Computed values

A V<sub>Pt</sub><sup>0</sup> center in NbRu<sub>2</sub>Pt (P4/mmm) (32-site supercell, all Δμ = 0 relative to the elemental phases) was studied in DFT-HSE06 (remark: doubtful: it includes the strain energy of another functional's geometry), where its E<sub>form</sub> equals 4.64 eV. Within DFT (LDA), a K<sub>Cs</sub> center (14-fold site) in Cs<sub>3</sub>PtH<sub>5</sub> (P4/mbm) (sublattice concentration 1/12) (remark: doubtful: it includes the strain energy of another functional's geometry) is found to have a substitutional energy of 0.31 eV. An In<sub>Pb</sub> center (next to 6 Se) in MgPb<sub>5</sub>S<sub>2</sub>Se<sub>4</sub> (P-1) (sublattice concentration 1/20) was studied in DFT-r2SCAN, where its calculated largest E<sub>g</sub> near the Fermi energy equals 0.618 eV and its calculated energy separation between the highest filled and lowest empty states equals 0.000 eV. A Se<sub>S</sub> center (site 2 of 3) in Ta<sub>2</sub>PdS<sub>6</sub> (C2/m) (sublattice concentration 1/18) was studied in OFR2, where its density of states within about 0.4 eV of the Fermi energy equals 0.118 states/eV per atom. Pd<sub>2</sub>NiTe<sub>4</sub> (C2/m) was studied in DFT-PBEsol (remark: without LO-TO splitting), where its highest-frequency Γ mode without LO–TO splitting equals 187 cm-1. A Lu<sub>Mo</sub> center in γ-molybdenum monocarbide (P-6m2) (sublattice concentration 1/18) was studied in HSE03, where its density of states within about 0.4 eV of the Fermi energy equals 0.276 states/eV per atom. Within DFT-PBEsol, the NiAl<sub>5</sub> (1 1 0) surface (P4/mmm) (9.9 Å thin film) is found to have a surface energy γ of 1.28 J/m^2. the CsCo<sub>3</sub>O<sub>6</sub> (0 1 0) surface (C2/m) (8.4 Å thin film) was studied in DFT-HSE06, where its calculated energy band gap equals 1.87 eV. The (110) surface of Rb2NbF2Br4 (C2/m) (11.9 Å film) was studied in WC, where its surface energy γ equals 0.09 J/m^2. Within DFT-r2SCAN, the CrCo<sub>2</sub> (0 1 0) surface (Cmcm) (6.4 Å thin film) (remark: doubtful) is found to have a total magnetic moment per atom of 0.32 μB/atom. A H<sub>i</sub><sup>0</sup> center in ordered Hf<sub>0.6</sub>Ti<sub>0.4</sub>Se<sub>1.8</sub>Te<sub>0.2</sub> (P3m1) (45-site supercell, all Δμ = 0 relative to the elemental phases) was studied in PET-OMat-S (machine-learned potential) (remark: doubtful: it includes the strain energy of another functional's geometry), where its E<sub>form</sub> equals 0.68 eV. Within DFT-PBEsol, a Pd<sub>Pt</sub><sup>0</sup> center (site 2 of 4) in Pt<sub>9</sub>Pd<sub>2</sub>Au (P4/mmm) (supercell size: 24 atoms) is found to have a density of states within about 0.4 eV of the Fermi energy of 1.478 states/eV per atom.